First-principles data

When the (110) surface of GaP (F-43m) is measured, the surface energy is 1.9 J/m² (zinc-blende, (110) face). a (110)-oriented zinc-blende gallium(III) phosphide surface (15.4 Å film) was studied in PBE+D3(BJ), where its E_surf equals 1.02 J/m^2.

Within SevenNet-0 (machine-learned potential), a (11-20)-oriented ordered Mg0.5Zn0.5O surface [P3m1, No. 156] (6.5 Å film) is found to have an E_surf of 1.12 J/m^2.

a (010)-oriented GeSi4C surface [Cm, No. 8] (3.6 Å film) was studied in DFT (LDA) (remark: doubtful: it includes the strain energy of another functional's geometry), where its E_surf equals 1.18 J/m^2.

The (10-11) surface of rhombohedral Al4C3 [R-3m] (11.5 Å film) was studied in SevenNet-0+D3(BJ) (machine-learned potential), where its E_surf equals 1.89 J/m^2.

The (001) face of tetrarooseveltite (bismuth(III) arsenate) (11.6 Å film) was studied in DFT-PBEsol, where its E_surf equals 0.55 J/m^2.

a (11-20)-oriented ordered Cd0.5Zn0.5S0.5Se0.5 surface [R3m, No. 160] (8.2 Å film) was studied in Stillinger-Weber (force field), where its E_surf equals 0.86 J/m^2.

Within DFT-PBE, a (100)-oriented lutetium nickel borocarbide surface [I4/mmm, No. 139] (6.9 Å film) (remark: doubtful: it includes the strain energy of another functional's geometry) is found to have an E_surf of 2.29 J/m^2.

a (001)-oriented Fe3Ni2 surface [Immm, No. 71] (6.6 Å film) was studied in MEAM (force field), where its E_surf equals 2.20 J/m^2.

The (100) surface of orthorhombic PdSe2 [Pbca] (12.6 Å film) was studied in DFT-PBEsol (remark: doubtful: it includes the strain energy of another functional's geometry), where its E_surf equals 0.50 J/m^2.

Within PET-OMat-S (machine-learned potential), a (010)-oriented HfZrTiN3 surface [Imm2, No. 44] (9.0 Å film) is found to have an E_surf of 1.12 J/m^2.

a (001)-oriented HfNF surface [P-1, No. 2] (10.6 Å film) was studied in PET-MAD-S 1.6 (machine-learned potential), where its E_surf equals 1.49 J/m^2.

Within rSCAN, a (110)-oriented zinc-blende mercuric selenide surface [F-43m, No. 216] (6.5 Å film) (remark: doubtful: it includes the strain energy of another functional's geometry) is found to have an E_surf of 0.23 J/m^2.

The (010) surface of PtPdSi2 [Pmc21] (12.2 Å film) was studied in DFT-PBE, where its E_surf equals 1.87 J/m^2.

Within Stillinger-Weber (force field), a (11-20)-oriented ordered CdS0.25Se0.25Te0.5 surface [R3m, No. 160] (11.0 Å film) is found to have an E_surf of 0.64 J/m^2.

Within DFT-PBE, a (100)-oriented tantalum arsenide surface [I41md, No. 109] (5.1 Å film) (remark: doubtful: it includes the strain energy of another functional's geometry) is found to have an E_surf of 2.26 J/m^2.

a (001)-oriented Ni3In2Bi2 surface [C2/m, No. 12] (15.4 Å film) was studied in SevenNet-0 (machine-learned potential), where its E_surf equals 0.56 J/m^2.